Calculated properties

When an O atom (neighbours Zn at 1.94 Å (which has 4 O), Zn at 2.00 Å (3 O), Zn at 2.00 Å (4 O), Zn at 2.13 Å (4 O); 2.59 Å from the defect) at an O vacancy (charge 0; the missing O was bonded to 4 Zn; nearest metals Zn at 1.6 Å, Zn at 1.8 Å, Zn at 1.9 Å, Zn at 2.1 Å and Zn at 3.5 Å) in a-InZnO (In:Zn = 1:3) is calculated with HSE06 ΔSCF on r²SCAN geometries (remark: not checked against measurements; a learned potential made the glass), the O 1s core-level binding energy shift relative to the O average in the defect-free film is 0.22 eV.
We ran r²SCAN ΔSCF on an O atom (of a hydroxyl; neighbours Ga at 1.89 Å (which has 4 O), Ga at 2.11 Å (5 O); H at 0.971 Å; 0.97 Å from the defect) at interstitial H (charge +1; as a hydroxyl; nearest metals Ga at 2.4 Å, Ga at 2.5 Å, Ga at 3.2 Å, Ga at 3.2 Å and In at 3.5 Å) in a-In–Ga–Zn–O with cation ratio In:Ga:Zn = 2:3:1 (remark: a learned potential made the glass; includes a lasting rearrangement of the glass; without the cell's charged background, about 0.2 eV higher per unit of positive charge) and found that its O 1s core-level binding energy shift relative to the O average in the defect-free film is 1.82 eV.